Simulation summary

Within r²SCAN, Li10Sc3TeBr17 (space group I-4c2) is found to have a static dielectric constant of 13.
Within r2SCAN+rVV10, Sn2Tc5ReAs12 (space group Cmc2_1) is found to have a static dielectric constant of 37.
Within r2SCAN+rVV10, thallium tetrachloroaurate (space group I4_1/a) is found to have a static dielectric constant of 13.
Within r²SCAN, Na3Sm2B3O9 (space group Cm) is found to have a static dielectric constant of 17.
Within r2SCAN+rVV10, KNaSiF6 (space group F-43m) is found to have a static dielectric constant of 4.
Ca3B2N4 (space group R-3m) was studied in r²SCAN, where its static dielectric constant equals 15.
xenotime-type scandium orthophosphate was studied in HSE06, where its static dielectric constant equals 11.
zinc dichloride (space group P3_121) was studied in r2SCAN+rVV10, where its static dielectric constant equals 6.